PET-MAD-S 1.6 (machine-learned potential) gives AlAu₂GaY in P4/nmm (under biaxial strain of +1.6% in the (001) plane, other dimensions fixed) an energy relative to the unstrained cell of 6.423 meV/atom and a mean in-plane stress, positive in tension of 3.198 GPa. PET-OMAD-S (machine-learned potential) predicts that Mg₆O₈Ti in Fm3̄m (+1% axial strain in the [001] direction) has a lowest optical phonon at the zone centre (negative if imaginary) of 187.8 cm⁻¹. hybrid DFT (HSE06) predicts that KTlCl4 in I41/a has a calculated band gap of 3.87 eV. hybrid DFT (HSE06) gives Al3Mo2Cu in P4/mmm (+2% biaxial strain in the (001) plane) a density of states within about 0.2 eV of the Fermi level of 0.407 states/eV per atom, an energy relative to the unstrained cell of 10.51 meV/atom and a mean in-plane stress, positive in tension of 5.349 GPa. PET-MAD-S 1.6 (machine-learned potential) predicts that Mg3Cu2Zn2P4 in P-3m1 has a volume of 16.2 Å³/atom. LAK gives Cr₄Hf₂MoTa in Pmmm a density of states within about 0.2 eV of the Fermi level of 1.040 states/eV per atom. When TeZn (cubic, point group -43m, F-43m) at ambient pressure is measured, the refractive index is 3.06 (single crystal, at 589 nm). DFT-PBEsol gives TeZn in P6₃/mmc (4 GPa) a reflectance at 589 nm of 34.45 %, a refractive index at 589 nm of 3.787, an extinction coefficient at 589 nm of 0.441, a refractive index at 193 nm of 1.477 and an extinction coefficient at 193 nm of 2.223. PET-OMat-S (machine-learned potential) predicts that V2Co in I4/mcm has a bulk modulus of 203 GPa. PET-MAD-S 1.6 (machine-learned potential) predicts that Pb₃S₂Te₃Zn₂ in Imm2 has a volume of 34.0 Å³/atom. PET-OMat-S (machine-learned potential) predicts that Co₃NbSi₄ in R3 has a formation energy of -0.35 eV/atom. DFT-PBEsol predicts that FeGeHf₂ in Cmcm has a magnetic moment of 0.11 μB/atom. PET-OMAD-S (machine-learned potential) predicts that In₈N₇Sb in P4̄m2 has a volume of 17.3 Å³/atom. MACE-MPA-0 (machine-learned potential) gives AlCu₂InO₄ in P2/m a bulk modulus of 139 GPa. MACE-MPA-0 (machine-learned potential) gives Cs₂O₂Pd in Immm a shear modulus (Hill average) of 16.75 GPa, a Young's modulus (Hill average) of 45.37 GPa, a Poisson's ratio (Hill average) of 0.355, a longitudinal speed of sound in a polycrystal of 3.481 km/s, a transverse speed of sound in a polycrystal of 1.653 km/s and an elastic Debye temperature of 197.9 K. DFT-PBEsol predicts that Cu₃Ti₄W in P4/mmm (under biaxial strain of -4.5% in the (100) plane, other dimensions fixed) has a density of states within about 0.2 eV of the Fermi level of 1.060 states/eV per atom, a spin polarisation near the Fermi level of -1.90 %, a largest spin moment on one atom of 0.406 μB, an energy relative to the unstrained cell of 68.89 meV/atom and a mean in-plane stress, positive in tension of -17.42 GPa. MACE-MPA-0 (machine-learned potential) gives CSi₁₃ in Imm2 a bulk modulus of 78 GPa.